crystal, space group, method, volume [A^3/atom]
LaAl6, "P42/mnm, no. 136", DFT-r2SCAN, 19.6